Calculated properties

The reaction MoCl5 → MoCl4* + Cl* at a full inhibitor layer of benzenethiol (bound by PhSH → C6H5* + S* + ½ H2; 2.0 per nm²) on clean (110) facet of Mo (1.54 nm² surface unit cell) was studied in r²SCAN+rVV10 (remark: not checked against measurements; other bonds change too; the inhibitors move aside, over an unknown barrier), where its reaction energy before product desorption, relative to the separated reactants equals -4.06 eV.

Within ωB97M-V//r²SCAN+rVV10, the reaction O-H* + SiH3(NiPr2) → O-SiH3* + HNiPr2 (SiH3(NiPr2) = (diisopropylamino)silane) on methylated amorphous SiO2 (a model of SiOCH), with 2.8 Si-CH3 and 1.4 OH per nm² (1.45 nm² cell) (remark: not checked against measurements; one patch of a glass that a learned potential made; the slab may have a lower form) is found to have a reaction energy before product desorption, relative to the separated reactants of -1.31 eV, an energy of the separated products relative to the separated reactants of -0.83 eV and a ΔE_des (gaseous product) of 0.47 eV.

Within optB88-vdW//r²SCAN+rVV10, the reaction OctPO3H2 → C8H18O3P* + H* (by O-H scission, with the H going to the surface's N; OctPO3H2 = octylphosphonic acid) on clean TiN(100) (1.78 nm² surface unit cell) (remark: not checked against measurements) is found to have a reaction energy before product desorption, relative to the separated reactants of -2.87 eV.

Within PBE0-D3(BJ) on r²SCAN+rVV10 geometries, the reaction Si-O + H2O → Si-OH + H-O of one molecule with one Si-O bond in amorphous Si2N2O (at one 1.64 Å bond picked as typical, with the attacked Si bonded to 1 O and 3 N, and the leaving O to 2 Si at an angle of 114° to the bond) (remark: the same calculation in r2SCAN+rVV10 missed its lab check on reaction energies; a learned potential made the glass; other bonds change too; the attacked bond doesn't fully break) is found to have an energy of reaction from the separated gas molecule and glass, negative when energetically favored of 1.21 eV.

Within optB88-vdW//rev-vdW-DF2, the loss of one H atom from adsorbed CH₃CCH to the Ru(101̄1) surface, leaving CH₃CC* and H* (remark: not checked against measurements) is found to have a ΔrE for separately adsorbed species of -0.33 eV.

Within r²SCAN+rVV10, the reaction [C2H5O]* + HfCl4 → Cl* + [C2H5O]HfCl3 at a full inhibitor layer of ethanol (bound by EtOH + OH* → C2H5O* + H2O; 5.6 per nm²) on OH-covered Cu₂O(100) (5.6 bridging OH per nm²), a model for native Cu oxide (1.43 nm² surface unit cell) (remark: not checked against measurements; other bonds change too) is found to have a reaction energy before product desorption, relative to the separated reactants of -1.11 eV.

The reaction Br* + H* → HBr(g) (recombinative desorption) at the two atoms of one dimer (Si-Br and Si-H) on Si(001) 2x1 (rest of the surface covered with Cl) (2.36 nm² surface cell) was studied in r²SCAN+rVV10 (remark: not checked against measurements), where its E(separated products) − E(initial state) equals 3.11 eV, its reaction energy (to the adsorbed products, before desorption) equals 2.46 eV and its energy of desorption of the volatile reaction product equals 0.65 eV.

Within r²SCAN+rVV10//rev-vdW-DF2, the reaction HCHO* → HCO* + H* on Si-terminated tetragonal WSi2(112) (remark: not checked against measurements) is found to have a ΔrE for separately adsorbed species of 0.17 eV.

the loss of one H atom from adsorbed CH₃CH to the Co(0001) surface, leaving CH₂CH* and H* was studied in RPBE//rev-vdW-DF2 (remark: not checked against measurements), where its ΔrE for separately adsorbed species equals 0.07 eV.

Within rev-vdW-DF2, the surface reaction H₂* + Cl* → HCl* + H* on the Rh(111) surface (remark: not checked against measurements) is found to have a ΔrE for separately adsorbed species of 0.95 eV.

Within r²SCAN+rVV10//rev-vdW-DF2, the reaction Si(CH3)2(N(C(CH3)(NCH3))(CH3))* → Si(CH3)(N(C(CH3)(NCH3))(CH3))* + CH3* on Ir(111) (remark: not checked against measurements) is found to have a ΔrE for separately adsorbed species of -0.52 eV.

Within r²SCAN on r²SCAN+rVV10 geometries, the reaction B-O + HCl → B-Cl + H-O of one molecule with one B-O bond in B/P co-doped amorphous silica (3 B and 2 P per 14 Si, Si₂₈B₆P₄O₇₅ supercell) (local environment of one typical 1.35 Å bond: 3 O around the attacked B, 1 B and 1 Si around the departing O, with a 142° bond angle at the latter) (remark: the same calculation in r2SCAN+rVV10 missed its lab check on reaction energies; the glass is a bond-switching model) is found to have an energy of reaction from the separated gas molecule and glass, negative when energetically favored of 0.77 eV.

Within rev-vdW-DF2, the fragmentation of surface-bound Mo(NH)(OH) into surface-bound Mo(OH) and NH on the (001) face of beta-Mo₂N terminated by molybdenum and nitrogen (remark: this method puts whole depositions too far uphill) is found to have a ΔrE for separately adsorbed species of 0.72 eV.

the reaction Co(EtCp)2* → Co(cyclo[C(CHCH3)CHCHCHCH])(EtCp)* + H* on Al/Co-terminated CoAl(110) was studied in RPBE//rev-vdW-DF2 (remark: this method puts whole depositions too far uphill), where its ΔrE for separately adsorbed species equals 0.36 eV.

CH₃CCH₂* → CH₂CCH₂* + H* on the Al-terminated RuAl(100) surface was studied in RPBE//rev-vdW-DF2 (remark: not checked against measurements), where its ΔrE for separately adsorbed species equals 0.22 eV.

the reaction SiI2N(C(CH3)(NCH(CH3)2))(CH(CH3)2)* → iPr-amd* + SiI2* on Ni/Si-terminated NiSi(111) (iPr-amd: N,N'-diisopropylacetamidinate) was studied in r²SCAN+rVV10//rev-vdW-DF2 (remark: not checked against measurements; the surface itself rearranges; a bond is so stretched that an adsorbate may be little more than its pieces), where its ΔrE for separately adsorbed species equals -1.02 eV.

Within r²SCAN+rVV10//rev-vdW-DF2, the elementary step Rh(CH₃C(CH₂)CH₃)Cl₂* → RhCl₂* + CH₃C(CH₂)CH₃* over Al–Rh-terminated RhAl(110) (remark: this method puts whole depositions too far uphill) is found to have a ΔrE for separately adsorbed species of -0.20 eV.